At the harmonic transition-state theory on optB88-vdW//rev-vdW-DF2 level, the reaction NH2* → NH* + H* on Ir(211) precovered with 9.1 NH per nm² (supercell area of 1.09 nm²) (remark: the same calculation in rev-vdW-DF2 missed its lab check on clean surfaces' barriers; the layer rearranges into a higher form than its reference, and a lower one may exist) shows a base-10 logarithm of the forward reaction rate constant in s⁻¹ at 200 °C of 2.4, a base-10 logarithm of the forward reaction rate constant in s⁻¹ at 300 °C of 4.2, a base-10 logarithm of the forward reaction rate constant in s⁻¹ at 400 °C of 5.5 and a log₁₀(k_−1/s⁻¹), reverse step, per site with θ = 1 for each reacting adsorbate, T = 300 °C of 9.2.
At the harmonic transition-state theory on optB88-vdW//rev-vdW-DF2 level, the surface reaction RhCl(ads) → Rh(ads) + Cl(ads) on Rh(211) (remark: the same calculation in rev-vdW-DF2 missed its lab check on barriers) shows a base-10 logarithm of the forward reaction rate constant in s⁻¹ at 200 °C of 10.8, a base-10 logarithm of the forward reaction rate constant in s⁻¹ at 300 °C of 11.1, a base-10 logarithm of the forward reaction rate constant in s⁻¹ at 400 °C of 11.4 and a log₁₀(k_−1/s⁻¹), reverse step, per site with θ = 1 for each reacting adsorbate, T = 300 °C of 10.4.
At the harmonic transition-state theory on rev-vdW-DF2 level, the reaction MoN(CO)* → MoN* + CO* on Mo(110) (remark: this method missed its lab check on barriers; the saddle is mainly another motion than the bond's breaking) shows a base-10 logarithm of the forward reaction rate constant in s⁻¹ at 200 °C of 7.3, a base-10 logarithm of the forward reaction rate constant in s⁻¹ at 300 °C of 8.2, a base-10 logarithm of the forward reaction rate constant in s⁻¹ at 400 °C of 8.9 and a log₁₀(k_−1/s⁻¹), reverse step, per site with θ = 1 for each reacting adsorbate, T = 300 °C of 12.7.
According to harmonic transition-state theory on RPBE//rev-vdW-DF2, H2O* → OH* + H* on EtCp-precovered Ru(0001) (1.9 EtCp/nm²) (supercell area of 1.59 nm²) (remark: the reactant is unbound in this method, so this means little) has a base-10 logarithm of the forward reaction rate constant in s⁻¹ at 200 °C of 6.7, a base-10 logarithm of the forward reaction rate constant in s⁻¹ at 300 °C of 7.7 and a base-10 logarithm of the forward reaction rate constant in s⁻¹ at 400 °C of 8.5.
According to harmonic transition-state theory on RPBE//rev-vdW-DF2, the surface reaction CH3CH2OH_ads → CH2CH2OH_ads + H_ads on single-crystal Cu(111) (remark: the reactant is unbound in this method, so this means little) has a base-10 logarithm of the forward reaction rate constant in s⁻¹ at 200 °C of -5.3, a base-10 logarithm of the forward reaction rate constant in s⁻¹ at 300 °C of -2.3 and a base-10 logarithm of the forward reaction rate constant in s⁻¹ at 400 °C of -0.2.
According to harmonic transition-state theory on rev-vdW-DF2, the formation of SiN(CH3)2* and an adsorbed chlorine atom from SiClN(CH3)2* on silicon-terminated C49-type TiSi2(021) (Miller indices for a < c < b) (remark: this method missed its lab check on barriers) has a base-10 logarithm of the forward reaction rate constant in s⁻¹ at 200 °C of 8.2, a base-10 logarithm of the forward reaction rate constant in s⁻¹ at 300 °C of 9.2, a base-10 logarithm of the forward reaction rate constant in s⁻¹ at 400 °C of 10.0 and a log₁₀(k_−1/s⁻¹), reverse step, per site with θ = 1 for each reacting adsorbate, T = 300 °C of 3.4.
At the harmonic transition-state theory on optB88-vdW//rev-vdW-DF2 level, the reaction RhCp(CO)* → Rh(CO)* + (Cp)* on Si-terminated MnP-type RhSi(011) (axes b < a < c) (remark: the same calculation in rev-vdW-DF2 missed its lab check on barriers; a much lower path may exist; DFT didn't follow the whole path) shows a base-10 logarithm of the forward reaction rate constant in s⁻¹ at 200 °C of -1.0, a base-10 logarithm of the forward reaction rate constant in s⁻¹ at 300 °C of 1.2, a base-10 logarithm of the forward reaction rate constant in s⁻¹ at 400 °C of 2.7 and a log₁₀(k_−1/s⁻¹), reverse step, per site with θ = 1 for each reacting adsorbate, T = 300 °C of 2.4.